Calculated properties

* monoclinic (P21/c) ZrO2 with Y on 6.25% of the cation sites and H on 3.12% of the anion sites, stress-free, one quasi-random Zr30Y2O62H2 cell: r2SCAN+rVV10 mean strain-clamped static permittivity, electronic plus ionic 19.1, lowest eigenvalue of the clamped static dielectric tensor 15.9, intermediate principal low-frequency dielectric constant at constant strain, ionic plus electronic 20.1, largest principal static dielectric constant at fixed strain 21.4
* zinc-blende Si₀.₅Ge₀.₅ in F4̄3m, Mn-for-Si substitution, an ordered alloy, charge 0, spin 3/2, about C3v symmetry, nucleus: Ge with 3 Si at 2.38 Å and 1 Mn at 2.45 Å, 2.45 Å from the atom with the most spin: PBEsol on HSE06 geometries (remark: may be spin-contaminated; sensitive to the k-mesh) spin density integrated over the atom's Voronoi cell 0.040 electrons
* amorphous 1:3:6 indium-gallium-zinc oxide, Zn atom (neighbours O at 1.90, 1.91, 1.92 and 2.33 Å; nearest metal Zn at 2.76 Å; 2.14 Å from the defect) at an O vacancy (charge +2; the missing O was bonded to 1 Ga and 3 Zn; nearest metals Zn at 2.0 Å, Zn at 2.1 Å, Zn at 2.1 Å, Ga at 2.5 Å and Zn at 3.2 Å): HSE06 ΔSCF on r2SCAN geometries (remark: not checked against measurements; a learned potential made the glass; without the cell's charged background, about 0.2 eV higher per unit of positive charge) ΔBE(Zn 2p) relative to the Zn mean in the defect-free film 0.09 eV
* Si monovacancy near the interface between Si₃N₄ and Si(111), 1.7 Å into the Si from interface 1, at a site bonded to 4 Si, Fermi level at the VBM of Si, against Si: HISS (remark: one site in one model; not checked against measurements) formation energy of the -1 charge state 5.04 eV, formation energy of the -2 charge state 6.56 eV
* m-ZrO₂, As-for-O substitution, on the O site with 3 Zr neighbours at a mean 2.09 Å, net spin 1 μB at charge +2 and 0 μB at charge +1: HSE06 (remark: it has rearranged away from the named sites; one charge is never the lowest (negative U); such values missed their lab check) reorganization energy in charge state +2, from the optimized geometry of charge state +1 1.05 eV, Huang–Rhys factor in charge state +2, starting from the geometry of charge state +1 26, ħω_eff, charge state q = +2, along the +2/+1 configuration coordinate 34 meV, reorganization energy in charge state +1, from the optimized geometry of charge state +2 0.90 eV, Huang–Rhys factor in charge state +1, starting from the geometry of charge state +2 29, ħω_eff, charge state q = +1, along the +2/+1 configuration coordinate 24 meV
* interstitial O in amorphous In-Ga-Zn oxide (In:Ga:Zn = 2:1:3), at a site where it rests at charge 0 as a peroxide ion, with O bonded to Zn at 1.95 Å, Zn at 2.13 Å, In at 2.24 Å, and O bonded to Zn at 2.02 Å, Ga at 2.16 Å, Zn at 2.47 Å, Fermi level at the conduction band minimum, against ½O2: HSE06 (remark: a learned potential made the glass; not checked against measurements, and a related check on crystals missed; a single hole may be bound too weakly; one site in one model; a lower form of another sort isn't counted) energy required to form the defect in charge state -1 0.71 eV
* TiN(111), with a full layer of NH in the places of the next N, one impact of a neutral 25 eV Ar atom, incident along the normal, on a line that passes 1.44 Å from H 1.0 Å above the top and 1.54 Å from H 1.0 Å above the top, slab at 0 K, depths below the host's highest atom, negative above it: r2SCAN molecular dynamics (remark: one trajectory, not a mean) projectile depth at 1.2 fs -3.64 Å, projectile depth at 7.1 fs -2.99 Å, projectile depth at 13 fs -2.34 Å, projectile depth at 19 fs -1.71 Å, projectile depth at 26.6 fs -0.99 Å, projectile depth at 36.8 fs -0.33 Å
* H₃O⁺-assisted hydrolysis of Si(OSiH₃)(OH)₂–OSiH₃ (a cluster mimicking SiO₂) at the Si–O bond in water, 6 further explicit waters, etchant at 1 mol/L, associative path: r2SCAN-D4/SMD//B3LYP-D4 (remark: this method missed its lab check; the change with temperature is unreliable; probably too high, as the hydronium must stay beside the bond) log10 of the per-bond transition state theory rate in s⁻¹ at 80 °C in 1 M etchant -0.1, log10 of the per-bond transition state theory rate in s⁻¹ at 160 °C in 1 M etchant 0.3
* amorphous 2:3:1 indium-gallium-zinc oxide, In atom (bonded to 6 O; to 5 O without the defect; 2.96 Å from the defect) at interstitial H (charge -1; as a hydroxyl; nearest metals Ga at 2.5 Å, In at 2.7 Å, In at 2.8 Å, In at 3.0 Å and Ga at 3.0 Å): r2SCAN (remark: not checked against measurements; a learned potential made the glass; it may ionize in a larger cell; metals trap two of the electrons, and in HSE06 such forms are almost never as stable as charge +1; without the cell's charged background, about 0.2 eV higher per unit of positive charge; with the core hole its sign may differ) initial-state In 1s core-level binding energy shift relative to the In average in the defect-free film -0.40 eV, In 1s binding energy shift in the initial-state approximation, relative to the same atom without the defect -0.20 eV
* calcium- and silicon-codoped wurtzite AlN, with 16.7% and 16.7% of cation sites occupied, respectively, (0001) film at -3% biaxial strain, one quasi-random Al32Ca8Si8N48 cell, lowest unconstrained path found for polarization reversal in 48 formula units: r2SCAN+rVV10 volume per cation at the transition state 21.69 Å3, c/a at the transition state 1.706, theoretical band-gap energy (at the transition state) 3.0 eV
* Si2 W1 in I4/mmm, Pd diffusing interstitially: r2SCAN magnetic moment of Pd at the transition state 0 μB, defect relaxation volume in the saddle-point configuration 28.2 Å3, closest Pd-Si contact in the saddle-point configuration 2.13 Å, closest Pd-W contact in the saddle-point configuration 2.48 Å
* indium zinc oxide (amorphous, 5 In per 1 Zn), O atom (bonded to 3 In and 1 Zn; 3.86 Å from the defect) at interstitial H (charge +1; as a hydroxyl; nearest metals Zn at 2.5 Å, In at 2.6 Å, In at 2.7 Å, In at 2.9 Å and In at 3.1 Å): r2SCAN (remark: such values missed their lab check; a learned potential made the glass) C_Q (e²qQ/h) of ¹⁷O -3.12 MHz, asymmetry parameter of the nuclear quadrupole interaction 0.81
* the reaction Rh(Cp)* + H* → Rh* + CpH* on Rh(211): harmonic transition-state theory on r2SCAN+rVV10//rev-vdW-DF2 (remark: the same calculation in rev-vdW-DF2 missed its lab check on barriers; an adsorbate's ring lies on the surface, and has nearly left its metal; only an estimate, as no saddle converged; the slab's lower magnetic state isn't used) log10 of the forward rate constant in site⁻¹ s⁻¹ at 200 °C and unit coverages 2.8, log10 of the forward rate constant in site⁻¹ s⁻¹ at 300 °C and unit coverages 4.5, log10 of the forward rate constant in site⁻¹ s⁻¹ at 400 °C and unit coverages 5.8
* reaction MoH2(EtCp)2* → MoH2(EtCp)* + (EtCp)* on Mo(110) precovered with 9.1 H per nm², 1.75 nm² cell: rev-vdW-DF2 (remark: this method missed its lab check on clean surfaces' barriers; an adsorbate's ring lies on the surface, and has nearly left its metal; only an estimate, as no saddle converged) reaction barrier measured from the adsorbed reactant 0.51 eV
* ordered Mg₀.₁₂₅Zn₀.₈₇₅Se in F4̄3m, W in an interstitial position, an ordered alloy: HSE06 (remark: a lower state may be missing; this method missed its lab check) max. stable charge state q 3 e, minimum stable charge q_min 0.00 e
* aqueous [Mn(C2H8N2)(OH)(H2O)2]⁺, distorted trigonal bipyramidal, sextet, ligand bound by 2 amine N; ligand, in any protonation state: ethylenediamine: B3LYP-D4/C-PCM with no outer waters max. harmonic vib. freq. 3834 1/cm
* gas-phase reaction Ru(C2H5)Cp(CO)2 + Si(NH2)(OSiH3)3 → Ru(NH2)Cp(CO)2 + Si(OSiH3)3(CH2CH3), second reactant: a molecular model of an amino group on oxide; surface modeled: silicon oxynitride: ωB97X-D3(BJ) molar activation entropy from infinitely separated reactants along the singlet reaction path at 1 bar and 298 K -252.2 J/(mol K), ZPVE term in the enthalpy barrier for the singlet channel with respect to infinitely separated reactants 3.2 kJ/mol
* reaction [Ca(SO₄)(H₂O)₇](aq) ⇌ [Ca(SO₄)(OH)(H₂O)₅]⁻(aq) + H₂O + H⁺(aq), ligand, in any protonation state: sulfate: LC-ωPBE-D3(BJ)/SMD//B3LYP-D4 with no outer waters and a literature proton hydration energy (remark: the same calculation in ωB97M-V/SMD missed its lab check; the method's mean absolute error on like measurements is 4.1 log units) ionisation constant pKa at 25 °C 15.8
* amorphous 1:3:2 indium-gallium-zinc oxide, O atom (bonded to 1 In, 1 Ga and 1 Zn; to 2 In and 1 Ga without the defect; 2.08 Å from the defect) at an O vacancy (charge +2; the missing O was bonded to 2 In, 1 Ga and 1 Zn; nearest metals Zn at 2.2 Å, In at 2.3 Å, In at 2.3 Å, Ga at 2.9 Å and Ga at 3.2 Å): r2SCAN (remark: such values missed their lab check; a learned potential made the glass) C_Q (e²qQ/h) of ¹⁷O 4.74 MHz, asymmetry parameter of the nuclear quadrupole interaction 0.51
* amorphous 3:2:1 indium-gallium-zinc oxide, O atom (bonded to 1 In and 2 Ga; 2.58 Å from the defect) at interstitial H (charge -1; as a hydroxyl; nearest metals Zn at 2.4 Å, Ga at 2.4 Å, Ga at 2.5 Å, Ga at 2.7 Å and In at 2.9 Å): r2SCAN (remark: not checked against measurements; a learned potential made the glass; metals trap two of the electrons, and in HSE06 such forms are almost never as stable as charge +1; includes a lasting rearrangement of the glass; without the cell's charged background, about 0.2 eV higher per unit of positive charge; with the core hole its sign may differ) initial-state O 1s core-level binding energy shift relative to the O average in the defect-free film -0.41 eV, O 1s binding energy shift in the initial-state approximation, relative to the same atom without the defect -0.25 eV
* rutile TiO₂ codoped with 1 In_Ti and 1 Ta_Ti per 16 f.u., lowest arrangement found, stress-free, space group Cm, the ideal rutile cell's axes a ≤ b: LDA (remark: the same calculation in r2SCAN+rVV10 missed its lab check; the rutile cell can't hold a distortion that may lower it; functionals disagree on how polar it is; the cell is polar, so this may be a frozen ferroelectric's response; undoped rutile TiO2 comes out much too soft) ω_soft (E ∥ a) 51 1/cm, soft phonon frequency for polarization along b 51 1/cm, ω_soft (E ∥ c) 38 1/cm, soft-mode fraction of the ionic dielectric constant along a 0.11, relative contribution of the soft mode to the lattice dielectric constant along b 0.11, relative contribution of the soft mode to the lattice dielectric constant along c 0.80
* gas-phase dissociation NbCl4(OiPr)⁺ → NbCl4⁺ + OiPr: ωB97M-V//ωB97X-D3(BJ) (remark: not checked against measurements; the ion is at best metastable) fragmentation energy at 0 K 1.66 eV
* melt-quenched amorphous InGaZnO₄ (quench rate 3 K/ps), Ga atom (bonded to 4 O; 2.93 Å from the defect) at interstitial H (charge -1; as H on metal; nearest metals In at 1.8 Å, Zn at 2.5 Å, Ga at 2.9 Å, In at 3.1 Å and Ga at 3.1 Å): LAK on r2SCAN geometries (remark: such values missed their lab check; a learned potential made the glass; usually not the lowest form at this charge; includes a lasting rearrangement of the glass) ⁷¹Ga C_Q 11.6 MHz
* ordered Hf₀.₅Zr₀.₅O₂ in Pc, H in an interstitial position adjacent to a Sc-for-Hf substitution, polar orthorhombic phase, Hf and Zr in alternate (001) planes, charge +1, spin 1/2, about C1 symmetry, nucleus: H with 1 O at 0.98 Å, 1 Sc at 2.28 Å and 1 Zr at 2.49 Å, part of the defect, 3.14 Å from the atom with the most spin: r2SCAN on HSE06 geometries isotropic component of the ¹H hyperfine tensor -0.31 MHz, ¹H dipolar hyperfine coupling T (A∥ = a_iso + 2T) 1.75 MHz, spin density integrated over the atom's Voronoi cell 0.000 electrons
* SiCl₄ adsorbed on the CO-precovered Si-terminated Mo₃Si(110) surface (3.0 CO/nm²), 1.35 nm² cell: rev-vdW-DF2 (remark: this method missed its lab check on clean surfaces) adsorbate binding energy (negative = attractive) -0.48 eV, adsorption energy penalty vs. the clean surface (positive = weaker binding) -0.04 eV
* p(2×2)-reconstructed clean Si(100) with buckled dimers, one impact of a neutral 12 eV H atom, incident along the normal, on a line that passes 1.79 Å from Si at the top and 0.84 Å from Si 1.4 Å below the top, slab at 0 K, depths below the host's highest atom, negative above it: r2SCAN molecular dynamics (remark: one trajectory, not a mean) projectile–nearest-atom separation at 0.2 fs 3.08 Å, projectile–nearest-atom separation at 1.5 fs 2.59 Å, projectile–nearest-atom separation at 2.8 fs 2.17 Å, projectile–nearest-atom separation at 4 fs 1.84 Å, projectile–nearest-atom separation at 5.3 fs 1.65 Å, projectile–nearest-atom separation at 6.6 fs 1.20 Å
* amorphous Ga-Zn oxide (Ga:Zn = 5:1), Ga atom (bonded to 4 O; 2.94 Å from the defect) at interstitial H (charge -1; as H on metal; nearest metals Ga at 1.5 Å, Zn at 2.1 Å, Ga at 2.5 Å, Ga at 2.8 Å and Ga at 2.9 Å): HSE06 on r2SCAN geometries (remark: such values missed their lab check; a learned potential made the glass; usually not the lowest form at this charge) ⁷¹Ga C_Q -15.7 MHz
* As₂Se₃ in the amorphous state, one CO2 molecule, at one cell's lowest site, centred 2.81 Å from the nearest atom of the undisturbed glass, closest contact O to As 3.11 Å: r2SCAN+rVV10 (remark: not checked against measurements; a learned potential made the glass) dissolution energy (referenced to the free gas, negative if favorable) -0.29 eV, zero-point vibrational energy (ZPVE) correction to the solution energy 0.02 eV
* indium gallium oxide (amorphous, 3 In per 1 Ga), Ga atom (bonded to 4 O; 3.53 Å from the defect) at an O vacancy (charge 0; the missing O was bonded to 2 In and 1 Ga; nearest metals In at 1.6 Å, Ga at 1.6 Å, In at 2.3 Å, In at 3.2 Å and Ga at 3.5 Å): LAK on r2SCAN geometries (remark: such values missed their lab check; a learned potential made the glass; the sign means little, as η is near 1) ⁷¹Ga C_Q 10.6 MHz
* BN in F-43m, Ti on B's site, charge 0, spin 1/2, about D2d symmetry, nucleus: B with 4 N at 1.56 to 1.57 Å, 3.61 Å from the atom with the most spin, mean of 4 alike: r2SCAN on HSE06 geometries ¹¹B quadrupolar coupling constant CQ -0.05 MHz, spin density integrated over the atom's Voronoi cell 0.000 electrons
* amorphous In-Ga oxide (In:Ga = 1:5), Ga atom (bonded to 5 O; 2.48 Å from the defect) at an O vacancy (charge +2; the missing O was bonded to 3 Ga; nearest metals Ga at 1.8 Å, Ga at 2.0 Å, Ga at 2.3 Å, Ga at 2.5 Å and Ga at 3.2 Å): HSE06 on r2SCAN geometries (remark: such values missed their lab check; a learned potential made the glass; includes a lasting rearrangement of the glass) ⁷¹Ga C_Q 22.9 MHz
* bare Ta(110), ordered monolayer of the thiol C12H23F3S (R-SH → RS* + ½ H2, R = 12,12,12-trifluorododecyl), 4.35 molecules per nm², 1 per cell: optB88-vdW on rev-vdW-DF2 geometries (remark: this kind of calculation missed its lab check; such changes were mostly too negative; noisy by about 0.05 eV) change in work function after coating (Δφ) -1.08 eV